r2SCAN gives Zr2Si (I4/mcm) (at 300 K) (remark: metallic, and in good metals electrons carry most of the heat; the lattice part leaves out scattering by electrons, so may be too high) a κ_e (Wiedemann–Franz, 300 K) of 36 W/m-K, a phonon thermal conductivity of 33 W/m-K, a lattice thermal conductivity κ_pure of isotopically pure material of 37 W/m-K, a lattice thermal conductivity at a crystallite size of 100 nm of 13 W/m-K, a phononic thermal diffusivity of 17 mm²/s, a C_V per unit volume of 1.95 MJ/(m³ K) and a heat-capacity-weighted mean anharmonic linewidth relative to frequency (%) of 0.42.

r2SCAN predicts that tetragonal Ge3 Rh1 Sr1 (I4mm, no. 107) (T = 300 K) (remark: metallic, and in good metals electrons carry most of the heat; the lattice part leaves out scattering by electrons, so may be too high) has a κ_e (Wiedemann–Franz, 300 K) of 26 W/m-K, a lattice thermal conductivity κ_L in the a direction of 3.6 W/m-K, a κ_ph ∥ b of 3.6 W/m-K and a κ_L along c of 3.4 W/m-K.

r2SCAN predicts that C15 NbCr2 (Fd-3m) (at 300 K) (remark: metallic, and in good metals electrons carry most of the heat; the lattice part leaves out scattering by electrons, so may be too high) has a κ_e (Wiedemann–Franz, 300 K) of 13 W/m-K, a phonon thermal conductivity of 41 W/m-K, a lattice thermal conductivity κ_pure of isotopically pure material of 42 W/m-K, a lattice thermal conductivity at a crystallite size of 100 nm of 23 W/m-K, a phononic thermal diffusivity of 15 mm²/s, a C_V per unit volume of 2.74 MJ/(m³ K) and a heat-capacity-weighted mean anharmonic linewidth relative to frequency (%) of 0.23.

r2SCAN gives Hf2S (P63/mmc) (at 300 K) (remark: metallic, and in good metals electrons carry most of the heat; the lattice part leaves out scattering by electrons, so may be too high) a κ_e (Wiedemann–Franz, 300 K) of 17 W/m-K, a phonon thermal conductivity of 41 W/m-K, a lattice thermal conductivity κ_pure of isotopically pure material of 45 W/m-K, a lattice thermal conductivity at a crystallite size of 100 nm of 19 W/m-K, a phononic thermal diffusivity of 20 mm²/s, a C_V per unit volume of 1.99 MJ/(m³ K) and a heat-capacity-weighted mean anharmonic linewidth relative to frequency (%) of 0.21.

r2SCAN predicts that cubic Au1 In2 (Fm-3m, no. 225) (T = 300 K) (remark: metallic, and in good metals electrons carry most of the heat; the lattice part leaves out scattering by electrons, so may be too high) has a κ_e (Wiedemann–Franz, 300 K) of 94 W/m-K, a phonon thermal conductivity of 2.7 W/m-K, a lattice thermal conductivity κ_pure of isotopically pure material of 2.7 W/m-K, a lattice thermal conductivity at a crystallite size of 100 nm of 1.9 W/m-K, a phononic thermal diffusivity of 1.6 mm²/s, a C_V per unit volume of 1.72 MJ/(m³ K) and a heat-capacity-weighted mean anharmonic linewidth relative to frequency (%) of 3.0.

r2SCAN gives Ir5Sn7 (I4mm) (at 300 K) (remark: metallic, and in good metals electrons carry most of the heat; the lattice part leaves out scattering by electrons, so may be too high) a κ_e (Wiedemann–Franz, 300 K) of 12 W/m-K, a lattice thermal conductivity κ_L in the a direction of 2.5 W/m-K, a κ_ph ∥ b of 2.5 W/m-K and a κ_L along c of 2.5 W/m-K.

r2SCAN predicts that ThSi2-type yttrium disilicide (I41/amd, no. 141) (T = 300 K) (remark: metallic, and in good metals electrons carry most of the heat; the lattice part leaves out scattering by electrons, so may be too high) has an electronic thermal conductivity at 300 K from the Wiedemann–Franz law (PBEsol) of 27 W/m-K, a phonon thermal conductivity of 3.0 W/m-K, a lattice thermal conductivity κ_pure of isotopically pure material of 3.0 W/m-K, a lattice thermal conductivity at a crystallite size of 100 nm of 2.6 W/m-K, a phononic thermal diffusivity of 1.5 mm²/s, a C_V per unit volume of 1.94 MJ/(m³ K) and a heat-capacity-weighted mean anharmonic linewidth relative to frequency (%) of 2.9.

r2SCAN gives hexagonal Ru7 W1 (P-6m2, no. 187) (T = 300 K) (remark: metallic, and in good metals electrons carry most of the heat; the lattice part leaves out scattering by electrons, so may be too high) a κ_e (Wiedemann–Franz, 300 K) of 51 W/m-K, a phonon thermal conductivity of 19 W/m-K, a lattice thermal conductivity κ_pure of isotopically pure material of 25 W/m-K, a lattice thermal conductivity at a crystallite size of 100 nm of 13 W/m-K, a phononic thermal diffusivity of 6.7 mm²/s, a C_V per unit volume of 2.80 MJ/(m³ K) and a heat-capacity-weighted mean anharmonic linewidth relative to frequency (%) of 0.23.

r2SCAN predicts that cubic Al2 C1 Ta3 (P4132, no. 213) (T = 300 K) (remark: metallic, and in good metals electrons carry most of the heat; the lattice part leaves out scattering by electrons, so may be too high) has a κ_e (Wiedemann–Franz, 300 K) of 10 W/m-K, a phonon thermal conductivity of 12 W/m-K, a lattice thermal conductivity κ_pure of isotopically pure material of 12 W/m-K, a lattice thermal conductivity at a crystallite size of 100 nm of 5.7 W/m-K, a phononic thermal diffusivity of 5.0 mm²/s, a C_V per unit volume of 2.39 MJ/(m³ K) and a heat-capacity-weighted mean anharmonic linewidth relative to frequency (%) of 0.64.

r2SCAN gives orthorhombic MnCoSi (Pnma) (at 300 K) (remark: metallic, and in good metals electrons carry most of the heat; the lattice part leaves out scattering by electrons, so may be too high) an electronic thermal conductivity at 300 K from the Wiedemann–Franz law (PBEsol) of 13 W/m-K, a phonon thermal conductivity of 13 W/m-K, a lattice thermal conductivity κ_pure of isotopically pure material of 13 W/m-K, a lattice thermal conductivity at a crystallite size of 100 nm of 8.6 W/m-K, a phononic thermal diffusivity of 4.4 mm²/s, a C_V per unit volume of 2.99 MJ/(m³ K) and a heat-capacity-weighted mean anharmonic linewidth relative to frequency (%) of 0.79.

r2SCAN gives Co2Si-type dinickel germanide (T = 300 K) (remark: metallic, and in good metals electrons carry most of the heat; the lattice part leaves out scattering by electrons, so may be too high) a κ_e (Wiedemann–Franz, 300 K) of 33 W/m-K, a κ_L ∥ a (within one 100 nm grain) of 1.8 W/m-K, a b-axis lattice thermal conductivity of a single 100 nm grain of 2.4 W/m-K and a lattice thermal conductivity along the c axis within a single 100 nm grain of 2.2 W/m-K.

r2SCAN gives monoclinic Cu6 Sn5 (C2/c, no. 15) (T = 300 K) (remark: metallic, and in good metals electrons carry most of the heat; the lattice part leaves out scattering by electrons, so may be too high) an electronic thermal conductivity at 300 K from the Wiedemann–Franz law (PBEsol) of 65 W/m-K, a phonon thermal conductivity of 1.5 W/m-K, a lattice thermal conductivity κ_pure of isotopically pure material of 1.5 W/m-K, a lattice thermal conductivity at a crystallite size of 100 nm of 1.2 W/m-K, a phononic thermal diffusivity of 0.66 mm²/s, a C_V per unit volume of 2.27 MJ/(m³ K) and a heat-capacity-weighted mean anharmonic linewidth relative to frequency (%) of 3.5. In the lab, Cu6 Sn5 (NiAs type, P63/mmc) shows a thermal conductivity of 34.1 W/(m K).